DFT results

[r2SCAN meta-GGA] LiSrPd₂As₂ in P3̄m1, No. 164: volumetric mass density = 6.63 g/cm^3, energy above the lowest-energy combination of other phases = 9 meV per atom, cohesive energy = 3.74 eV/atom, density of states at the Fermi level = 0.49 per eV per atom
[r2SCAN meta-GGA] GaNbO₄ in Cmmm, No. 65: volumetric mass density = 5.76 g/cm^3, energy above the lowest-energy combination of other phases = 36 meV per atom, cohesive energy = 5.97 eV/atom
[r2SCANh] Y₇AlNb₈O₃₂ in P1, No. 1: volumetric mass density = 5.46 g/cm^3, energy above the lowest-energy combination of other phases = 41 meV per atom
[r2SCAN meta-GGA] Pr3CoC4 in C2/m: volumetric mass density = 6.68 g/cm^3, energy above the lowest-energy combination of other phases = 8 meV per atom, density of states at the Fermi level = 0.17 per eV per atom
[r2SCAN meta-GGA] Hf₄N₃ in R3̄m, No. 166: volumetric mass density = 13.55 g/cm^3, cohesive energy = 7.38 eV/atom, density of states at the Fermi level = 0.292 per eV per atom
[r2SCAN meta-GGA] Ti₅Sn₂C₃ in R3̄m, No. 166, no spin: volumetric mass density = 6.12 g/cm^3, cohesive energy = 6.12 eV/atom, density of states at the Fermi level = 0.336 per eV per atom
[r2SCAN+rVV10] NaGaGeS₄ in P2₁/c, No. 14: volumetric mass density = 2.76 g/cm^3, energy above the lowest-energy combination of other phases = 43 meV per atom, cohesive energy = 3.73 eV/atom
[r2SCAN meta-GGA] Ni5Si in Cmmm: volumetric mass density = 8.53 g/cm^3, energy above the lowest-energy combination of other phases = 28 meV per atom, cohesive energy = 4.90 eV/atom, density of states at the Fermi level = 0.80 per eV per atom
[r2SCAN meta-GGA] NbMo₂Re in F4̄3m, No. 216: volumetric mass density = 12.30 g/cm^3, energy above the lowest-energy combination of other phases = 28 meV per atom, cohesive energy = 6.46 eV/atom, density of states at the Fermi level = 0.36 per eV per atom
[r2SCAN meta-GGA] YbNb15 in Pm-3m, no spin: volumetric mass density = 8.81 g/cm^3, cohesive energy = 6.05 eV/atom, density of states at the Fermi level = 1.521 per eV per atom
[r2SCAN meta-GGA] AgAuS₂ in C2/m, No. 12: volumetric mass density = 7.26 g/cm^3, energy above the lowest-energy combination of other phases = -3 meV per atom, cohesive energy = 3.17 eV/atom
[r2SCAN meta-GGA] Ba2As2Se5 in P21: volumetric mass density = 5.02 g/cm^3, energy above the lowest-energy combination of other phases = -41 meV per atom, cohesive energy = 3.71 eV/atom
[r2SCAN meta-GGA] NaSCN in Pnma: volumetric mass density = 1.79 g/cm^3, energy above the lowest-energy combination of other phases = 60 meV per atom, cohesive energy = 4.56 eV/atom; vs observed: density 1.73 g/cm³
[r2SCAN+rVV10] Hg₇Cd₈RuSe₈S₈ in P1, No. 1: volumetric mass density = 6.50 g/cm^3, energy above the lowest-energy combination of other phases = 124 meV per atom, cohesive energy = 2.57 eV/atom
[r2SCAN meta-GGA] Mg₈RuIr₇F₄₈ in R3̄, No. 148: volumetric mass density = 5.31 g/cm^3, energy above the lowest-energy combination of other phases = 0 meV per atom, cohesive energy = 4.26 eV/atom
[r2SCAN meta-GGA] Pb2SnO4 in P42/mbc: volumetric mass density = 8.04 g/cm^3, energy above the lowest-energy combination of other phases = -25 meV per atom, cohesive energy = 4.40 eV/atom
[r2SCAN+U+rVV10] double perovskite Ba₂NiWO₆: volumetric mass density = 7.79 g/cm^3, energy above the lowest-energy combination of other phases = -40 meV per atom
[r2SCAN meta-GGA] AgAl3As2Se2 in P-4m2: volumetric mass density = 4.34 g/cm^3, energy above the lowest-energy combination of other phases = 19 meV per atom, cohesive energy = 3.72 eV/atom
[r2SCAN meta-GGA] PtZn7Ge8As12P4 in P1: volumetric mass density = 5.36 g/cm^3, energy above the lowest-energy combination of other phases = 72 meV per atom, cohesive energy = 3.18 eV/atom, density of states at the Fermi level = 0.24 per eV per atom
[r2SCAN meta-GGA] MgHf in P4/nmm, No. 129: volumetric mass density = 7.49 g/cm^3, energy above the lowest-energy combination of other phases = -7 meV per atom, cohesive energy = 4.04 eV/atom, density of states at the Fermi level = 0.38 per eV per atom
[r2SCAN+rVV10] LuYO₂(O₂) in Cm, No. 8: volumetric mass density = 7.29 g/cm^3, energy above the lowest-energy combination of other phases = 5 meV per atom, cohesive energy = 6.63 eV/atom
[r2SCAN+rVV10] InSbS2 in P21/m: volumetric mass density = 4.85 g/cm^3, energy above the lowest-energy combination of other phases = 32 meV per atom, cohesive energy = 3.42 eV/atom
[r2SCAN meta-GGA] MnPt₃ in I4/mmm, No. 139: volumetric mass density = 17.69 g/cm^3, energy above the lowest-energy combination of other phases = 78 meV per atom, cohesive energy = 5.50 eV/atom, density of states at the Fermi level = 1.07 per eV per atom
[r2SCAN meta-GGA] Fe₈Ir in I4/mmm, No. 139: volumetric mass density = 9.67 g/cm^3, energy above the lowest-energy combination of other phases = 6 meV per atom, cohesive energy = 5.02 eV/atom, density of states at the Fermi level = 0.67 per eV per atom